## low-density amorphous InGaZnO4 (4.75 g/cm³), O atom (bonded to 2 In and 1 Ga; 3.41 Å from the defect) at an O vacancy holding one H (charge +1; as H on metal; the missing O was bonded to 3 In; nearest metals In at 2.0 Å, In at 2.2 Å, In at 2.3 Å, Ga at 3.2 Å and Zn at 3.6 Å)
HSE06 on r²SCAN geometries results
remark: such values missed their lab check; a learned potential made the glass
¹⁷O quadrupole coupling C_Q (eQV_zz/h): 5.71 MHz

## aluminum (Fm-3m), defect pair of manganese and off-center fluorine, each replacing one aluminum atom,, 108-site cell, d_pair = 3.32 Å, site-to-site distance 2.82 Å, 1 host neighbor in common, CN(F–Al) = 3
r2SCAN results
remark: this method missed its lab check on indium's pairs in Cu and Ag; may include binding to the vacancy beside F; may not be converged with the k-mesh
pair binding energy (positive when binding is favorable): -0.115 eV

## adsorbed CH3OH on Mo(110) (cyclopentadienyl precoverage 2.3 nm⁻²), surface cell area 1.75 nm²
r²SCAN+rVV10//rev-vdW-DF2 results
remark: the same calculation in rev-vdW-DF2 missed its lab check on clean surfaces; the clean surface's cell may differ in width
change in adsorption energy relative to the clean surface (positive = weaker binding): 0.12 eV

## vapor-phase conversion of Al(CH3)2Cl and SiCl3 into Al(CH3)2 and SiCl4 by an abstraction mechanism
PW6B95-D3(BJ) on a saddle from the learned potential OrbMol-v2 results
remark: not checked against measurements; DFT didn't confirm this saddle
E_elec(TS) − E_elec(separated reactants) on the doublet surface: -2.5 kJ mol⁻¹

## vapor-phase HCHO addition to MoO2Cl2 producing Mo(HCOO)(OH)Cl2
ωB97M-V//ωB97X-D3(BJ) results
remark: not checked against measurements
TS enthalpy at 298 K vs. separated reactants (triplet path, step 2 of 2): 236.1 kJ mol⁻¹

## W (110), bare, SiH3(NSi2H6) adsorbed on a full inhibitor layer of (dimethylamino)trimethylsilane (bound by SiMe3(NMe2) → SiC5H14N* + ½ H2; 2.0 per nm²), 1.48 nm² supercell
transition-state theory on r²SCAN+rVV10 results
remark: not checked against measurements; the inhibitors move aside, over an unknown barrier; with estimated vibrations
Ea(molecular desorption, 250 °C) in the Arrhenius rate law: 2.91 eV
log10 of the pre-exponential for desorption of the adsorbed molecule without reaction, in s⁻¹, at 250 °C: 21.6
log10(k_des/s⁻¹) for molecular desorption at 150 °C: -13.2
log10(k_des/s⁻¹) for molecular desorption at 250 °C: -6.5
log10(k_des/s⁻¹) for molecular desorption at 350 °C: -2.0

## slab model of the monoclinic HfO2 (001) surface (P21/c, free-standing, 6 cation layers), 2×1 cell, bare, doped with 1 La for Hf and 1 interstitial H per 53 Å² cell, dopants in the middle layers
one-shot HSE06 on r²SCAN+rVV10 orbitals and geometries results
remark: not checked against measurements
solution energy relative to hexagonal La2O3, H2O and monoclinic HfO2: 0.981 eV per La

## one additional Mg atom in normal-density a-SiO2 (bond-switching model), charge state 0, averaged over the lowest-energy site in each cell
PBEsol on r²SCAN geometries results
remark: not checked against measurements; the glass is a bond-switching model
insertion energy relative to bulk Mg: 0.54 eV
dissolution energy with respect to a free Mg atom: -1.17 eV

## wurtzite AlN (P63mc), Si on Al's site, charge +1
r2SCAN results
on-site force constant of Si along the softest direction: 30.2 eV/Å²
Si self-force constant in the principal direction of intermediate stiffness: 31.9 eV/Å²
maximum principal value of the onsite force-constant tensor Φii of the silicon atom: 31.9 eV/Å²

## isolated neutral Al–Nb diatomic system, lowest-energy electronic state found
scalar-relativistic r²SCAN results
energy gap between the two lowest electronic configurations found at 2 Å: 0.06 eV
energy gap between the two lowest electronic configurations found at 2.2 Å: 0.34 eV
energy gap between the two lowest electronic configurations found at 2.4 Å: 0.54 eV

## amorphous HfO2 surface bearing 6.7 OH groups per nm², reaction AlMe2(OiPr) → AlMe(OiPr)* + Me* (AlMe2(OiPr) = isopropoxodimethylaluminium), 1.19 nm² slab cell, gas phase at 10 Pa
transition-state theory on rev-vdW-DF2//r²SCAN+rVV10 results
remark: this method missed its lab check on sticking probabilities; includes a rearrangement of the surface; one patch of a glass that a learned potential made; with estimated vibrations
log k (base 10, k in s⁻¹) for the surface reaction from the adsorbed state at 250 °C: 5.2

## amorphous In-Ga-Zn oxide (In:Ga:Zn = 1:1:2), Zn atom (neighbours O at 2.04, 2.05, 2.17, 2.27 and 2.39 Å; H at 1.82 Å; nearest metal In at 3.10 Å; 1.82 Å from the defect) at interstitial H (charge -1; as H on metal; nearest metals Zn at 1.8 Å, In at 1.9 Å, Zn at 2.9 Å, Ga at 3.0 Å and Zn at 3.2 Å)
r2SCAN results
remark: not checked against measurements; a learned potential made the glass; usually not the lowest form at this charge; without the cell's charged background, about 0.2 eV higher per unit of positive charge; with the core hole its sign may differ
initial-state chemical shift of the Zn 1s binding energy from its mean in the defect-free film: 0.05 eV
Zn 1s BE shift (initial state only, same atom, defective minus pristine): 0.30 eV